First-principles data

Calculations on the neutral Zr_Y defect (6-fold site) in Y3Zr2N4 [P-3m1, trigonal] (36-atom cell, from the pure elements) with PBEsol yield a formation energy of 0.1 eV. With PBEsol, we obtain for AlGaTe5 [I-4] a longitudinal wave speed cL in a polycrystal of 2.911 km s⁻¹, a speed of sound (shear waves, polycrystal) of 1.850 km s⁻¹ and a Debye temperature from elastic constants of 194.2 K. Calculations on a (001) surface slab of TiPSe (about 12 Å thick (on the ordered crystal's own axes), with S for the outermost Se) with HSE06 yield an E_vac − EF of 5.2 eV. Calculations on the (110) surface of YScCu2 [P4/mmm, tetragonal] (4.7 Å film) with r2SCAN (remark: doubtful) yield an electronic density of states near the Fermi level (within about 0.2 eV) of 1.013 states/eV per atom. With PET-OMat-S (machine-learned potential), we obtain for the (100) surface of SrZnIn2Sn [I4mm] (7.1 Å film) a specific surface energy of 0.5 J/m^2. Calculations on the (10-11) surface of Ti2Se3 [R-3c, rhombohedral] (5.2 Å film) with optPBE-vdW yield an E_vac − E_VBM of 5.0 eV. Calculations on Cd2ZnS2Se [Cmc21, orthorhombic] with Stillinger-Weber (force field) yield a bulk elastic modulus of 66 GPa. With r2SCAN, we obtain for the (010) surface of ZrTiTe3 [P21/m, monoclinic] (9.5 Å film) an electronic density of states near the Fermi level (within about 0.2 eV) of 0.480 states/eV per atom. With SCAN, we obtain for the Br_C defect in Sc4C3 [I-43d, cubic] (1 in 12) a calculated occupied-unoccupied gap of 0.000 eV. Calculations on the (11-20) surface of In3GaAsSb3 [R3m, rhombohedral] (11.2 Å film) with vdW-DF3-opt2 yield a calculated minimum direct band gap of 0.412 eV. Calculations on the (100) surface of Cd3Zn2S3Se2 [Imm2, orthorhombic] (6.0 Å film) with HISS yield a calculated minimum direct band gap of 2.759 eV. Calculations on the (11-20) surface of Ti3WAl2C2 [P3m1, trigonal] (4.5 Å film) with PBEsol yield a calculated energy band gap of 0.0 eV. With HSE06, we obtain for Sr2PdCuAs2 [P-6m2, hexagonal] (remark: doubtful) an electronic density of states near the Fermi level (within about 0.4 eV) of 0.200 states/eV per atom. With r2SCAN+SOC, we obtain for the (110) surface of TaAs2 [I4/mmm] (9.6 Å film) an E_vac − EF of 4.3 eV. Calculations on the Na_Mg defect in MgAuBiTe3 [P21/m, monoclinic] (1 in 4) with MS0 yield an electronic density of states near the Fermi level (within about 0.4 eV) of 0.125 states/eV per atom. With EAM (force field), we obtain for the (101) surface of Ag4Cu [P4/mmm] (8.4 Å film) a specific surface energy of 1.0 J/m^2. With PBEsol, we obtain for the (11-20) surface of InAu2Sb [R-3m, rhombohedral] (10.4 Å film) an E_vac − EF of 4.6 eV. With CAM-B3LYP, we obtain for the neutral Vac_O defect (next to 2 Ge and 1 Ti) in TiGeO4 [Pmc21, orthorhombic] (24-atom cell) a calculated largest gap near EF of 6.174 eV and a calculated occupied-unoccupied gap of 6.174 eV. Calculations on the (001) surface of LaPtAl [Pnma, orthorhombic] (15.6 Å film) with HSE06 yield an E_vac − EF of 2.7 eV. Calculations on the (110) surface of Ti2CrZn [P4/mmm, tetragonal] (6.5 Å film) with HSE06 yield a calculated energy band gap of 0.0 eV. With PBEsol, we obtain for the neutral Vac_Pt defect (site 2 of 4) in Mg2Pt9Sb [P4/mmm, tetragonal] (24-atom cell, from the pure elements) a formation energy of 1.6 eV. With HSEsol, we obtain for the Mo_V defect in AlB2-type vanadium diboride (1 in 8) an electronic density of states near the Fermi level (within about 0.4 eV) of 0.264 states/eV per atom. Calculations on the (010) surface of TaWMo2 [Imm2, orthorhombic] (6.7 Å film) with PBEsol yield an electronic density of states near the Fermi level (within about 0.2 eV) of 0.987 states/eV per atom. Calculations on the (110) surface of In2AsSb [Pmc21] (15.4 Å film) with TM yield an E_vac − E_VBM of 4.7 eV.